Computed values

perovskite SrTiO3 with 3 Ba for Sr in 8 formula units, one quasi-random cell, stress-free
functional: PBEsol
remark: not checked against measurements
energy measured from the phase-separated perovskites 0.625 SrTiO3 + 0.375 BaTiO3: 13.7 meV per formula unit

reaction Ru(CH2CHCHCH)(PhEt)* → Ru(PhEt)* + CH2CHCHCH* on Ru(0001), PhEt: ethylbenzene
functional: RPBE//rev-vdW-DF2
remark: this method puts whole depositions too far uphill
reaction energy E_rxn, non-interacting separate adsorbates: -0.44 eV

*SiI2N(C(CH3)(NCH3))(CH3) dissociation to *Me-amd + *SiI2 on the Si termination of RhSi(011) (MnP-type cell with b < a < c), Me-amd: N,N'-dimethylacetamidinate
functional: rev-vdW-DF2
remark: this method missed its lab check
activation barrier relative to the adsorbed reactant: 0.58 eV

Rh(111) with 1.0 Cl/nm² on the terrace, etch step *RhCl + *Cl → RhCl2(g) (the Rh is an adatom, and takes Cl from the terrace), 0.99 nm² slab cell
functional: rev-vdW-DF2//r²SCAN+rVV10
remark: not checked against measurements; a higher saddle may lie on the way; its electronic state is in doubt; r2SCAN+rVV10's magnetism here may be an artefact
activation energy barrier: 0.09 eV
reverse activation barrier relative to the adsorbed products: 0.27 eV

hydroxylated (0001) surface of α-quartz SiO2 with 9.7 geminal Si-OH groups per nm², etch step (*O)2SiF2 + H2O(g) + H2O(g) → (*O)SiF2(OH) + *OH + H2O(g) (H2O breaking the Si-O back bond, with a second H2O as the proton's relay), A_cell = 1.44 nm²
functional: rev-vdW-DF2//r²SCAN+rVV10
remark: not checked against measurements
combined adsorption energy E_ads of both molecules in the pre-reaction complex (negative if favourable): -1.18 eV
ΔE_rxn with reactants and products at infinite separation: 0.06 eV
reaction energy E_rxn (separated reactants to separated products, best of the sites sampled): -0.37 eV
reaction energy from separated reactants to adsorbed products: -0.52 eV

surface reaction Al(CH3)3I* → Al(CH3)3* + I* on the Al-terminated γ-TiAl(110) surface
functional: RPBE//rev-vdW-DF2
remark: only an estimate, as no saddle converged
activation barrier relative to the adsorbed reactant: 0.22 eV

antipolar Pbca Hf0.5Zr0.5O2 (201) slab in vacuum (3 cation layers), pristine surface, alternating planes of hafnium and zirconium, indexed using lattice parameters 10.0, 5.2 and 5.1 Å
functional: HSE06 on r²SCAN+rVV10 geometries
remark: not checked against measurements; the film left that phase as it relaxed, and what it became depends on the search; the k-mesh can miss a band edge
ionization potential (IP) at the face with the higher vacuum level: 7.58 eV
ionisation potential referenced to the lower of the two faces' vacuum levels: 7.55 eV
EA (higher-vacuum-level surface): 2.23 eV
electron affinity (EA) on the lower-vacuum-level side: 2.20 eV
calculated VBM–CBM gap (counting any surface states): 5.35 eV

solid Ga2(NEt2)2(tBu)Cl3, molecular crystal, space group P21/c, Z = 4 in the primitive cell
functional: PBE0-D4//rev-vdW-DF2
remark: the same calculation in rev-vdW-DF2 missed its lab check on differences between like compounds
vibrationless sublimation energy Δ_subE at 0 K: 115.2 kJ/mol
molar enthalpy of sublimation at T = 298 K, taken as the electronic sublimation energy minus 2RT: 110.2 kJ/mol
dispersion component (D4) of the static energy of sublimation: 120.0 kJ/mol

the reaction CHCCCHC* → CHCC* + CHC* on Si-terminated C49-TiSi2(021) (axes a < c < b)
functional: r²SCAN+rVV10//rev-vdW-DF2
remark: the same calculation in rev-vdW-DF2 missed its lab check; the surface itself rearranges
activation barrier relative to the adsorbed reactant: 1.19 eV

the gas-phase dissociative electron attachment e⁻ + SiCl(NMe2)3 → SiCl(NMe2)2⁻ + NMe2
functional: r²SCAN-D4//ωB97X-D3(BJ)
remark: not checked against measurements
thermodynamic threshold energy at 0 K: 2.36 eV

bare, unpassivated NiSi(010) (space group No. 62, Pnma setting, b shortest), surface Ni atom (bonded to 4 Si, and to Se of the adsorbate; 0.1 Å above the adsorbate-free surface's top heavy atom) beside reacted H2Se (split into Se (on Ni and Si) and 2 × H (on Si)), at a coverage of 0.89/nm²
functional: PBEsol ΔSCF on r²SCAN+rVV10 geometries
remark: its lab check passed, but had no case like this; the thin slab distorts; the surface is metastable, as it has a lower form; other products may be lower
Ni 2p3/2 binding energy shift relative to the substrate peak: -0.71 eV

Cl⁻ production by DEA to gas-phase RuCl3(NH2) with RuCl2(NH2) as the neutral fragment
functional: PBE0-D3(BJ)//ωB97X-D3(BJ)
remark: not checked against measurements
thermodynamic threshold energy at 0 K: -0.86 eV

solid Si5H8Cl4 (SMILES Cl[SiH2][Si]([SiH2]Cl)([SiH2]Cl)[SiH2]Cl), molecular crystal, space group I-4, Z = 1 in the primitive cell
functional: PBE0-D4//rev-vdW-DF2
remark: the same calculation in rev-vdW-DF2 missed its lab check on differences between like compounds; melting and decomposition are ignored; a very soft mode may overstate the entropy and pressure
log₁₀[p_vap(25 °C)/Pa]: 1.4
log₁₀[p_vap(75 °C)/Pa]: 4.0
log₁₀[p_vap(125 °C)/Pa]: 6.0
temperature at which the vapour pressure of the solid reaches 1 Torr: 311 K

reaction of [Pt(H2O)4]²⁺ with C2H7NO in water to give [Pt(C2H7NO)(H2O)2]²⁺ and 2 H2O, ligand, in any protonation state: ethanolamine
functional: LC-ωPBE-D3(BJ)/SMD//B3LYP-D4 with no outer waters
remark: the same calculation in ωB97M-V/SMD missed its lab check; the method's mean absolute error on like measurements is 8.8 log units
lg K for complex formation at 25 °C: 19.9

aqueous species Mn(NH2OH)2(H2O)4²⁺, octahedral, sextet, ligand bound by 1 O on N and 1 amine N, protonated at O on N and amine N; ligand, in any protonation state: hydroxylamine
functional: B3LYP-D4/C-PCM with 12 explicit outer waters
mean bond length from Mn to the ligand's O on N: 2.225 Å
d_av(Mn–N_amine): 2.319 Å
d_avg(Mn–OH₂): 2.227 Å
number of H-bonds donated by the solute to the outer waters: 10
hydrogen-bond number N_HB (donor: outer waters, acceptor: solute): 4

cyclo[CH2CH2CH2CHCH] adsorbate on the Si-terminated (110) surface of Mo3Si
functional: r²SCAN+rVV10//rev-vdW-DF2
remark: the same calculation in rev-vdW-DF2 missed its lab check
adsorbate binding energy (negative = attractive): -0.91 eV
ΔE_f [CH4(g)/H2(g) reference]: 4.51 eV

Ti(HN(CH3)2)(N(CH3)2)2CpN adsorbed on N/Ti-terminated TiN(100)
functional: rev-vdW-DF2
shortest Ti(adsorbate)–Ti(surface) bond length: 3.30 Å
minimum adsorbate–surface N–Ti distance: 1.83 Å
maximum Ti-N bond length within the adsorbate: 2.26 Å
maximum C-N bond length within the adsorbate: 1.48 Å
longest carbon-carbon bond length in the adsorbate: 1.44 Å
intramolecular Ti–C bond length of the adsorbed species: 2.58 Å

ditungsten nitride (W2N) (I41/amd, #141), chlorine atoms randomly occupying nitrogen lattice sites, c = 3.1/100 per lattice site, or 9% relative to N sites only, static ions, directional average
functional: PBEsol + Kubo-Greenwood
remark: not checked against measurements; a cell changed shape, which a film might not allow
residual electrical resistivity: 88.5 μΩ cm
ratio of residual resistivity ρ_0 to defect content: 28 μΩ cm per % of sites

gas-phase reaction between InCl3 and SiH3 yielding InCl2 and SiH3Cl by abstraction
functional: ωB97X-D3(BJ)
entropy change of the reaction at 298 K and 1 bar: 9.2 J/(mol K)
zero-point energy difference (products minus reactants): 9.4 kJ/mol

dissociation of Mo(NH3)(CO)* into Mo(CO)* and NH3* on Mo/N-terminated β-Mo2N(001)
functional: RPBE//rev-vdW-DF2
activation barrier relative to the adsorbed reactant: 1.22 eV

one Mo atom adsorbed on 6% biaxially tensile-strained free-standing pristine monolayer 1H-MoS2
functional: HSE06+rVV10 on r²SCAN+rVV10 geometries
remark: the same calculation in r2SCAN+rVV10 missed its lab check; may not be converged
penetration transition-state energy vs. free atom: -2.16 eV

bare W(110) surface, ordered monolayer of the thiol C6H6S (R-SH → RS* + ½ H2, R = phenyl)
functional: r²SCAN+rVV10 on rev-vdW-DF2 geometries
remark: this kind of calculation missed its lab check
packing density with the lowest energy per molecule among 3.54, 4.04 and 4.72: 3.54 molecules/nm²

Σ11 (554)/(-1-18)[1-10] asymmetric tilt grain boundary in bcc Mo
functional: r²SCAN
remark: not checked against measurements
separation energy: 4.54 J/m²

N on O's site in amorphous In-Ga-Zn oxide (In:Ga:Zn = 3:1:2), at an O site originally bonded to Ga at 1.80 Å, In at 2.07 Å, In at 2.24 Å
functional: HSE06 (relaxed in HSE06)
remark: a learned potential made the glass; not checked against measurements, and a related check on crystals missed; one site in one model
O vacancy filling energy relative to ½N2 (q = 0 empty, q = -1 filled, E_F at the CBM, negative if exothermic): 0.91 eV
O vacancy filling energy relative to ½N2 (q = +2 empty, q = -1 filled, E_F at the CBM, negative if exothermic): 1.17 eV

the reaction SiClN(C(CH3)(NCH(CH3)2))(CH(CH3)2)* → SiN(C(CH3)(NCH(CH3)2))(CH(CH3)2)* + Cl* on Ni-terminated δ-Ni2Si(100) (axes b < a < c)
functional: harmonic transition-state theory on rev-vdW-DF2
remark: this method missed its lab check on barriers
log10 k_fwd (s⁻¹) at 200 °C: 9.6
log10 k_fwd (s⁻¹) at 300 °C: 10.1
log10 k_fwd (s⁻¹) at 400 °C: 10.5

surface step Al(Me-amd)(CH3)* → Al(CH3)* + Me-amd* on the Al/Rh-terminated RhAl(110) surface, Me-amd: N,N'-dimethylacetamidinate
functional: rev-vdW-DF2
remark: this method missed its lab check
activation barrier relative to the adsorbed reactant: 0.34 eV

Al5W (P6322), randomly placed Al atoms on W sites, 6.2 per 100 lattice sites, or 38% of the W sites
functional: PBEsol
volumetric mass density: 4.63 g/cm3
volume change relative to the perfect crystal with the same number of lattice sites (uncertainty at least 0.5 percentage points): 2.8 %

clean Co(0001) surface, reaction Ru(C6H6)(chd) → C12H13Ru* + H* (by C-H scission; Ru(C6H6)(chd) = (benzene)(1,3-cyclohexadiene)ruthenium), in-plane cell area 0.84 nm²
functional: rev-vdW-DF2//r²SCAN+rVV10
remark: r2SCAN+rVV10 missed its lab check on barriers; a higher saddle may lie on the way; crowded by its periodic images; the adsorbed molecule has a nearly broken bond
energy barrier with respect to the adsorbed state: 1.13 eV

aluminum arsenide (AlAs) (F-43m, #216), tensile axis ∥ [100], all other σ_ij = 0
functional: r²SCAN
separation of the aluminum–arsenic neighbours most extended by the load at 27.5% applied tensile strain: 2.632 Å
separation of the aluminum–arsenic neighbours most extended by the load at 30% applied tensile strain: 2.654 Å
separation of the aluminum–arsenic neighbours most extended by the load at 32.5% applied tensile strain: 2.675 Å
separation of the aluminum–arsenic neighbours most extended by the load at 35% applied tensile strain: 2.691 Å
separation of the aluminum–arsenic neighbours most extended by the load at 37.5% applied tensile strain: 2.705 Å

low-density a-InGaZnO4 model with ρ = 5.24 g·cm⁻³, O atom (of those within 4 Å) whose 1s level changes most at an O vacancy (charge +2)
functional: HSE06 ΔSCF on r²SCAN geometries
remark: not checked against measurements; a learned potential made the glass; without the cell's charged background, about 0.2 eV higher per unit of positive charge; some sites aren't minima in HSE06; most sites include a lasting rearrangement of the glass
average O 1s BE shift for the 3 sites with 2 In and 2 Zn nearest neighbors (vs. the O mean in the defect-free film): 0.03 eV
avg. ΔBE(O 1s) (5 sites bonded to 1 In + 1 Ga + 1 Zn, vs. mean O BE of the defect-free film): 0.66 eV

diamond (carbon), Mo_C, μ_tot(q = +2) = 0 μB, μ_tot(q = +1) = 1 μB
functional: HSE06
remark: the carrier changes its orbital on the way; such barriers missed their lab check, and real ones can be far lower
classical hole trapping barrier from configuration-coordinate potential energy curves, defect charge +1 before capture: 0.30 eV
Marcus barrier for valence-band hole capture by the +1 charge state: 0.16 eV

subsurface interstitial O under the stepped Ir(211) surface, the most weakly bound atom of an adsorbed layer of 9.6 O atoms/nm² (7 per cell), with the others left on the surface, most stable site up to 2.15 Å deep
functional: rev-vdW-DF2
remark: metastable, as a structure with another adatom moved lies lower
smallest of the three oxygen vibration frequencies in the rigid-lattice approximation: 529 cm^-1
frequency ν of the second stiffest of the three localized O modes with the host held fixed: 580 cm^-1
O vib. freq. (fixed host, max. of 3 modes): 630 cm^-1